ZrO2 with the monoclinic P21/c structure and dual cation substitution by Y (6.25%) and Nb (6.25%), stress-free, one quasi-random Zr28Y2Nb2O64 cell | r²SCAN (remark: not checked against measurements) | computed band gap (counting any defect levels): 3.5 eV
reaction Ir(Cp)* → Ir* + (Cp)* on Ir(111) | r2SCAN+rVV10//rev-vdW-DF2 (remark: the same calculation in rev-vdW-DF2 missed its lab check; DFT didn't follow the whole path) | activation energy from the adsorbed reactant: 1.19 eV
CoCl2(10-14), reaction Co(en)* + 2 Cl* → Co vacancy + CoCl2(en)(g) (en = ethylenediamine) at a top Co atom (originally bonded to 5 Cl), 1.49 nm² cell | rev-vdW-DF2//r2SCAN+rVV10 (remark: not checked against measurements) | E_des of the etch product: 1.93 eV
the reaction Co(acac)2* → Co(acac)* + acac* on Al/Co-terminated CoAl(110) precovered with 5.0 CH3 per nm², 1.6 nm² cell, acac: acetylacetonate | harmonic transition-state theory on optB88-vdW//rev-vdW-DF2 (remark: the same calculation in rev-vdW-DF2 missed its lab check on clean surfaces' barriers; the layer rearranges into a higher form than its reference, and a lower one may exist; getting through the layer probably has a higher barrier; only an estimate, as no saddle converged; may be too fast, as any rise to the separated fragments isn't counted) | log10 k_f(200 °C) in s⁻¹: 9.8 | log10 k_f(300 °C) in s⁻¹: 10.2 | log10 k_f(400 °C) in s⁻¹: 10.5 | common logarithm of the reaction probability per surface collision from the gas phase at 300 °C, layer blocking not included: 0.0